Simulation summary

SnPt2S2Se4 (P3m1), +2.4% uniaxial strain along [1-100]; rev-vdW-DF2; calculated electronic band gap: 0.00 eV
Y4GaScN6 (C2/m); r2SCAN meta-GGA; volume: 13.4 Å3/atom
M-type LuTaO4 (C2/c, no. 15), (100)-plane biaxial strain: +2%; HSE06 hybrid DFT; unit cell dimension a: 6.949 Å; unit-cell parameter b: 11.09 Å; lattice constant c: 5.130 Å; ρ_calc: 9.466 g/cc; ⟨dNN⟩: 1.955 Å; minimum first-shell distance around Ta: 1.863 Å [measured: unstrained LuTaO4 (phase not stated): density 9.75 g/cm³]
PdGa5 (I4/mcm, no. 140), [110], [001] shear strain component = +2.25%; r2SCAN meta-GGA; ⟨dNN⟩: 2.584 Å; minimum first-shell distance around Pd: 2.482 Å; longest center-to-vertex distance in the Pd coordination polyhedron: 2.715 Å
Mn2FePtNi4Pd4 (P1, no. 1); DFT (PBEsol); unit cell dimension a: 5.257 Å; unit-cell parameter b: 5.272 Å; lattice constant c: 6.393 Å; ρ_calc: 11.02 g/cc; ⟨dNN⟩: 2.555 Å
CoCu4Al2 (R-3m, no. 166); HSEsol; N(E) within ~0.2 eV of EF: 0.240 states/eV per atom; spin polarization around the Fermi energy: -6.03 %; highest spin magnetic moment among all atomic sites: 1.718 μ_B
AgCrTeF2 (P4/mmm, no. 123), up-up-down magnetic order; HSE06 hybrid DFT; highest spin magnetic moment among all atomic sites: 3.377 μ_B
HfZrSi2O8 (P-42m); DFT (PBEsol); median photon energy hν for optical transitions: 8.748 eV
Cu7Sn (Fm-3m, no. 225); GFN1-xTB (tight binding); bulk modulus B: 100 GPa
MgZnHg2SeTe3 (Pm, no. 6); HSE06 hybrid DFT; volume: 31.5 Å3/atom
Rh2CuAl4 (R-3m, no. 166); r2SCAN meta-GGA; calculated electronic band gap: 0.00 eV
Ru2Al3 (I4/mmm); PET-OMat-S (machine-learned potential); E_form: -0.68 eV/atom
RuPtPdCu (F-43m, no. 216); r2SCAN meta-GGA; volume: 14.5 Å3/atom
Li2TeF6 (P-31c, no. 163); r²SCAN+D3(BJ) (remark: doubtful: it includes the strain energy of another functional's geometry); E_form: -2.58 eV/atom
MgPb3Se2Te2 (R3m, no. 160), -3% biaxial strain parallel to (10-10), zero out-of-plane strain; MS2; calculated minimum direct band gap: 0.584 eV
KLaSSe (R3m, no. 160); TASK; effective mass of electrons: 0.79 mₑ